Simulation summary

clean (0001)-oriented α-Al2O3 surface, Cl atom (bonded to Al of the surface) of reacted HCl (split into Cl (on Al) and H (on O)), adsorbed at a surface density of 0.73 × 10¹⁴ per cm² by r2SCAN ΔSCF on r2SCAN+rVV10 geometries (remark: not checked against measurements; other products may be lower) => Cl 2p3/2 binding energy shift relative to Cl bonded to H in gas-phase HCl -3.74 eV, Cl 2p3/2 XPS shift due to initial-state effects, relative to H-bound Cl in HCl vapor -2.00 eV, final-state contribution to the Cl 2p3/2 core-level shift relative to Cl bonded to H in gas-phase HCl -1.74 eV